DFT results

According to r2SCAN meta-GGA, an In atom (with a share of the trapped electrons; neighbours O at 2.10, 2.15, 2.18, 2.47 and 2.50 Å; nearest metal Zn at 2.94 Å; 4.96 Å from the defect) at interstitial H (charge -1; as a hydroxyl; nearest metals Zn at 2.5 Å, Ga at 2.6 Å, In at 2.7 Å, Zn at 2.8 Å and Ga at 3.0 Å) in amorphous InGaZnO4 with a low mass density of 5.53 g cm⁻³ (remark: such values missed their lab check, which had only other elements; a learned potential made the glass; the structure isn't a minimum in HSE06; metals trap two of the electrons, and in HSE06 such forms are almost never as stable as charge +1; includes a lasting rearrangement of the glass) has a C_Q (e²qQ/h) of ¹¹⁵In of -173 MHz and a ηQ of 0.86.